Crystal  Symmetry  Case  Functional  Remark  Result  lab value
Rb2ZnS2  Ibam  -  DFT-PBEsol  doubtful  harmonic average of the effective mass of holes over crystal directions 1.746 m_0  -
PbB2ZrO6  R-3  -  TASK  -  harmonic average of the effective mass of holes over crystal directions 3.130 m_0  -
MgBe3Ge4P8  C2  under biaxial strain of -1.5% in the (001) plane  DFT-r2SCAN  -  harmonic average of the effective mass of holes over crystal directions 0.318 m_0; strain energy E_s 5.196 meV/atom; average of the two in-plane principal stresses (tension taken as positive) -2.947 GPa  -
Mg2Zn4Se5Te  Cm  under biaxial strain of -1% in the (100) plane  DFT-PBEsol  -  harmonic average of the effective mass of holes over crystal directions 0.318 m_0; strain energy E_s 1.739 meV/atom; average of the two in-plane principal stresses (tension taken as positive) -1.058 GPa  -
AsPTe2S4  P1  -  DFT-r2SCAN  doubtful  harmonic average of the effective mass of holes over crystal directions 0.696 m_0  -
Be4CdTe5  I-4m2  -  WC  -  harmonic average of the effective mass of holes over crystal directions 0.315 m_0  -
KAgMnCl6  P312  -  SCAN+rVV10  doubtful  harmonic average of the effective mass of holes over crystal directions 4.287 m_0  -
SrGe2I6  C2/m  +2% biaxial strain in the (001) plane, other dimensions held  r2SCAN+rVV10  doubtful  harmonic average of the effective mass of holes over crystal directions 0.921 m_0  -
33R-silicon carbide  -  under biaxial strain of +1.2% in the (10-10) plane  DFT-r2SCAN  -  harmonic average of the effective mass of holes over crystal directions 0.669 m_0; strain energy E_s 5.158 meV/atom; average of the two in-plane principal stresses (tension taken as positive) 6.642 GPa  unstrained SiC (alpha, wurtzite, P63mc): hole mass 1 m_e (300 K)
La2S2HF  P-6m2  in the unit cell of La2Se2HF  DFT-PBEsol  -  harmonic average of the effective mass of holes over crystal directions 1.055 m_0; polycrystalline shear modulus in the Voigt-Reuss-Hill approximation 38.50 GPa; polycrystalline Young's modulus (Hill) 96.40 GPa; C11 139.1 GPa; C12 64.90 GPa  -
ordered Sr2AsCl0.5Br0.5  P-1  pressurized to 6 GPa  DFT-r2SCAN  -  harmonic average of the effective mass of holes over crystal directions 0.295 m_0  -
C2H6Br5SeTa  Cmc21  -  DFT (LDA)  -  harmonic average of the effective mass of holes over crystal directions 2.516 m_0  -
wolframite-type indium vanadate  -  (100) biaxial strain, ε_∥ = +2%, ε_⊥ = 0  HLE17  -  harmonic average of the effective mass of holes over crystal directions 1.468 m_0  -
Al7Sb5As2  R3m  -  mTASK  -  harmonic average of the effective mass of holes over crystal directions 0.306 m_0  -
C10H8As3O6Nb  C2  -  r2SCAN+D3(BJ)-ATM  doubtful  harmonic average of the effective mass of holes over crystal directions 6.923 m_0  -
Sn3PtS7Te  R3m  -  SCAN  -  harmonic average of the effective mass of holes over crystal directions 0.897 m_0  -
PbZrO3 (lead zirconium oxide)  Amm2  -  WC  -  harmonic average of the effective mass of holes over crystal directions 0.590 m_0  -
BaZrHf2O7  C2  in the unit cell of BaZrTi2O7  mBJ  doubtful  harmonic average of the effective mass of holes over crystal directions 2.664 m_0  -
BaSrSnS4  P21/m  -  MS1  -  harmonic average of the effective mass of holes over crystal directions 0.754 m_0  -
SrTiF6 (strontium hexafluorotitanate)  R-3m  -  DFT-PBEsol  doubtful  harmonic average of the effective mass of holes over crystal directions 2.806 m_0  -
C5RuSe5  C2/c  -  DFT (LDA)  -  harmonic average of the effective mass of holes over crystal directions 1.079 m_0  -
C5H6N2O5  P-1  pressurized to 3 GPa  r2SCAN+D3(BJ)  -  harmonic average of the effective mass of holes over crystal directions 1.924 m_0  -
K2SI3Br3  Fmm2  under biaxial strain of +2.4% in the (001) plane  rMS-RPBEl  doubtful  harmonic average of the effective mass of holes over crystal directions 0.914 m_0  -
CsNaZnS2  C2/c  -  r2SCAN+D3(BJ)  -  harmonic average of the effective mass of holes over crystal directions 0.923 m_0  -
CdBiI  P21/m  -  DFT (LDA)  -  harmonic average of the effective mass of holes over crystal directions 0.342 m_0; polycrystalline shear modulus in the Voigt-Reuss-Hill approximation 9.78 GPa; polycrystalline Young's modulus (Hill) 25.48 GPa; isotropic Poisson ratio (VRH) 0.302  -
C6H4N2O  P21/c  pressurized to 2 GPa  rVV10  doubtful  harmonic average of the effective mass of holes over crystal directions 3.985 m_0  -
RbLaSe2  R-3m  -  PBEsol+D3  -  harmonic average of the effective mass of holes over crystal directions 0.584 m_0; polycrystalline shear modulus in the Voigt-Reuss-Hill approximation 20.98 GPa; polycrystalline Young's modulus (Hill) 52.89 GPa; C11 68.00 GPa; C12 20.40 GPa  -
scheelite lutetium orthovanadate  -  under biaxial strain of -3.6% in the (110) plane  DFT-PBEsol  doubtful  harmonic average of the effective mass of holes over crystal directions 1.685 m_0  -
BaAl2TiO6  R-3  -  DFT-r2SCAN  doubtful  harmonic average of the effective mass of holes over crystal directions 2.064 m_0  -
wolframite-type indium niobate  -  -  revTPSS  doubtful  harmonic average of the effective mass of holes over crystal directions 1.933 m_0  -
MgCrGaO4  Imma  -  DFT-PBEsol  not the ground state  harmonic average of the effective mass of holes over crystal directions 2.361 m_0; maximum local spin moment 2.783 μ_B; median of the energy distribution of optical transitions 6.933 eV  -
WSBr4 (tungsten thiotetrabromide)  P-1  -  rev-vdW-DF2  doubtful  harmonic average of the effective mass of holes over crystal directions 1.542 m_0  -